Simulation summary

hydroxylated α-cristobalite SiO2(101) (single silanols, 4.9 OH/nm²), reaction Ge-O-H* + LaCp3 → Ge-O-La(C5H5)2* + CpH (next cycle's ligand exchange; following O-H* + GeCl4 → O-GeCl3* + HCl and then O-GeCl3* + H2O → O-GeCl2(OH)* + HCl and then O-GeCl2(OH)* + H2O → O-GeCl(OH)2* + HCl and then O-GeCl(OH)2* + H2O → O-Ge(OH)3* + HCl; the grafted Ge is bonded to one O of the surface), periodic cell with a 1.63 nm² cross section / r2SCAN+rVV10 / H-C distance at the transition state (a bond that the reaction forms) 1.33 Å / La-O distance at the transition state (a bond that the reaction forms) 2.35 Å / O-H distance at the transition state (a bond that the reaction breaks) 1.32 Å / La-C distance at the transition state (a bond that the reaction breaks, shortest of 5) 2.98 Å / La-C distance at the transition state (a bond that the reaction breaks, longest of 5) 3.10 Å / lower bound on the transition state's imaginary frequency 965 cm-1